Computed values

Crystal & Symmetry & Case & Functional & Mean density of states in a window of roughly ±0.2 eV centred on E$_{F}$ [states/eV per atom] & DOS spin polarization near E$_{F}$ [%] & Largest local magnetic moment (spin contribution) [μ_B] \\
\hline
CoPdNi(11-20) surface & P3m1, trigonal & film thickness 5.2 Å & GGA-PBEsol & 1.229 & -76.84 & 1.978 \\